Simulation summary

Compound  Symmetry  Case  Method  Result
Sc2NbAlC  P4/mmm  -  r²SCAN  c-axis resistivity scaling figure of merit (ρ0λ) 12.52 10⁻¹⁶ Ω m²
Al₃Pd₂Y  No. 191  lattice parameters set to YCu₂Al₃ values  r²SCAN  c-axis resistivity scaling figure of merit (ρ0λ) 11.89 10⁻¹⁶ Ω m²
Cu₂LaMgGe₂  No. 164  lattice parameters set to MgLaPd₂Ge₂ values  GGA-PBEsol  c-axis resistivity scaling figure of merit (ρ0λ) 13.14 10⁻¹⁶ Ω m²
GaSi₅  No. 187  lattice parameters set to GaAl₅ values  r²SCAN  c-axis resistivity scaling figure of merit (ρ0λ) 7.838 10⁻¹⁶ Ω m²
Cu₂Pt₂Ba  No. 139  -  r²SCAN  c-axis resistivity scaling figure of merit (ρ0λ) 10.54 10⁻¹⁶ Ω m²
ZrSe  No. 194  -  r²SCAN  c-axis resistivity scaling figure of merit (ρ0λ) 23.30 10⁻¹⁶ Ω m²; energy per atom referenced to the P6̄m2 structure 103.4 meV per atom
GaAu₂CaGe  No. 107  lattice parameters set to CaRh₂GaGe values  r²SCAN  c-axis resistivity scaling figure of merit (ρ0λ) 11.59 10⁻¹⁶ Ω m²
Zn₂Ba₃  No. 164  -  r²SCAN  c-axis resistivity scaling figure of merit (ρ0λ) 18.55 10⁻¹⁶ Ω m²
Ru5Al  P-6m2  -  GGA-PBEsol  c-axis resistivity scaling figure of merit (ρ0λ) 22.73 10⁻¹⁶ Ω m²
Cu3AuInSn  P3m1  -  r²SCAN  c-axis resistivity scaling figure of merit (ρ0λ) 11.98 10⁻¹⁶ Ω m²
Ga₂CaSi₂  No. 164  lattice parameters set to LaGa₂Si₂ values  GGA-PBEsol  c-axis resistivity scaling figure of merit (ρ0λ) 27.58 10⁻¹⁶ Ω m²
Ag₅Hf  No. 123  -  r²SCAN  c-axis resistivity scaling figure of merit (ρ0λ) 15.52 10⁻¹⁶ Ω m²
TaHf₂C₂N  No. 107  -  EV93  c-axis resistivity scaling figure of merit (ρ0λ) 17.90 10⁻¹⁶ Ω m²
Zr₂Ta₃Sc  No. 189  -  GGA-PBEsol  c-axis resistivity scaling figure of merit (ρ0λ) 10.31 10⁻¹⁶ Ω m²
AlAg  No. 141  lattice parameters set to AgIn values  r²SCAN  c-axis resistivity scaling figure of merit (ρ0λ) 9.145 10⁻¹⁶ Ω m²
CdBaGe  No. 194  lattice parameters set to BaAuGe values  GGA-PBEsol  c-axis resistivity scaling figure of merit (ρ0λ) 85.52 10⁻¹⁶ Ω m²
Sn₂Ru₂LaY  No. 99  lattice parameters set to CaLaRu₂Sn₂ values  r²SCAN  c-axis resistivity scaling figure of merit (ρ0λ) 34.03 10⁻¹⁶ Ω m²
Zn2RuGa3  R-3m  -  r²SCAN  c-axis resistivity scaling figure of merit (ρ0λ) 21.41 10⁻¹⁶ Ω m²
ZnAuTi  No. 194  -  r²SCAN  c-axis resistivity scaling figure of merit (ρ0λ) 8.238 10⁻¹⁶ Ω m²
AgPt₂B  No. 160  -  GGA-PBEsol  c-axis resistivity scaling figure of merit (ρ0λ) 14.83 10⁻¹⁶ Ω m²
Ti₂Ge  No. 129  -  r²SCAN  c-axis resistivity scaling figure of merit (ρ0λ) 33.28 10⁻¹⁶ Ω m²
LaCuAl3  I4mm  -  SOGGA  c-axis resistivity scaling figure of merit (ρ0λ) 23.73 10⁻¹⁶ Ω m²
PdAgSrGe₂  No. 119  -  r²SCAN  c-axis resistivity scaling figure of merit (ρ0λ) 10.42 10⁻¹⁶ Ω m²
ZrHf₂CN  No. 160  -  GGA-PBEsol  c-axis resistivity scaling figure of merit (ρ0λ) 18.33 10⁻¹⁶ Ω m²